Calculated properties

r2SCAN gives Bi12CoIn3O28 (C2) a net moment of 0.00 μB/atom.
r2SCAN predicts that CsIrO4 (I41/a) has a density of 5.01 g/cm³, an energy above competing phases of 94 meV/atom and a cohesive energy of 4.12 eV/atom.
PBEsol predicts that Ta4N5 (001) (I4/m) has a surface energy of 1.60 J/m2.
r2SCAN+rVV10 predicts that NaUCl6 (P-31c) has a density of 3.40 g/cm³, an energy above competing phases of -34 meV/atom and a cohesive energy of 3.93 eV/atom.
r2SCAN+rVV10 gives NaInCl4 (C2/m) an energy of formation of -1.68 eV/atom.
r2SCAN predicts that Ce3SiI3 (I4132) has an energy of formation of -1.35 eV/atom.
r2SCAN predicts that AgCd2AlTe4 (I-42m) (temperature: 300, carriers: electrons, doping: 19) has a mobility of electrons at 300 K by AMSET along the second-best axis of 487 cm²/(V s), a share of polar phonons in the pure crystal's scattering of electrons at 300 K of 97 %, a rate at which polar phonons scatter electrons in the pure crystal at 300 K of 27.8 per ps, a mobility with 10¹⁹ electrons per cm³ at 300 K by AMSET of 470 cm²/(V s), a conductivity with 10¹⁹ electrons per cm³ at 300 K by AMSET of 753 S/cm and a peak power factor with electrons at 300 K by AMSET along the best axis of 6.6 μW/(cm K²).
r2SCAN predicts that YScSb (P4/nmm) has a shear modulus of 47 GPa and a Young's modulus of 116 GPa.